DFT results

Within DFT (LDA), monoclinic manganese pyrophosphate (space group C2/m, No. 12) (initialized in the C2 phase) (remark: not the ground state) is found to have a formation enthalpy of -2.19 eV per atom.

monoclinic ordered Sn0.25Si0.75O2 (space group P2/m, No. 10) ((001) plane strained biaxially by +1.6%) was studied in DFT-PBEsol, where its maximum distance from Si to its first-shell neighbors equals 1.853 angstrom and its (001) out-of-plane strain equals -1.573 %.

Within DFT-PBE, cubic TlO4Cl (space group F-43m, No. 216) ((110) plane strained biaxially by +0.75%) (remark: without LO-TO splitting) is found to have a highest phonon wavenumber at q = 0 (without LO–TO splitting) of 995 1/cm.

Within WC, tetragonal cobalt monosilicide (space group P4/mmm, No. 123) (remark: doubtful: it includes the strain energy of another functional's geometry) is found to have a formation enthalpy of -0.49 eV per atom. Experimentally, CoSi (P213) has a formation enthalpy of -100 kJ/mol, or -0.52 eV/atom (298 K).